Calculated properties

HSE06 hybrid DFT predicts that Hg<sub>4</sub>S<sub>3</sub>Te (space group #31) has a calculated band gap of 0.3 eV.
HSE06 hybrid DFT predicts that In<sub>4</sub>SbSe<sub>3</sub> (space group #139) has a calculated band gap of 0.0 eV.
DFT-LDA gives the (110) surface of TaMn (space group Pm-3m) (10.7 Å film) a calculated band gap of 0.0 eV.
HSE06 hybrid DFT predicts that SrPtPoO6 (space group P312) has a calculated band gap of 2.6 eV.
BEEF-vdW predicts that Au<sub>3</sub>Pd<sub>4</sub> (space group #71) has a calculated band gap of 0.0 eV.
GW (G0W0 from r2SCAN) predicts that Ga<sub>2</sub>Al<sub>2</sub>InSb<sub>5</sub> (space group #44) has a calculated band gap of 1.2 eV.
HISS gives a (0001)-oriented Pd<sub>2</sub>TeSe<sub>6</sub> surface (space group #162) (9.7 Å thick film) a calculated band gap of 0.0 eV.
MN12-SX gives TlNa<sub>2</sub>PO<sub>4</sub> (space group #121) a calculated band gap of 4.6 eV.
DFT (PBEsol) gives a (11-20)-oriented Rh<sub>3</sub>MnSc<sub>2</sub> surface (space group #164) (8.8 Å thick film) a calculated band gap of 0.0 eV.
HISS gives a (100)-oriented Pb<sub>5</sub>Se<sub>2</sub>Te<sub>3</sub> surface (space group #71) (6.7 Å thick film) (remark: doubtful: the cells may differ in a second way, such as a distortion that only some of them made, so their differences needn't come from the stated change) a calculated band gap of 0.9 eV.
HSE06 hybrid DFT predicts that Bi<sub>2</sub>Ba<sub>2</sub>S<sub>5</sub> (space group #12) has a calculated band gap of 2.0 eV.
HSE06 hybrid DFT predicts that FePt2 (space group P63/mmc) has a calculated band gap of 0.0 eV.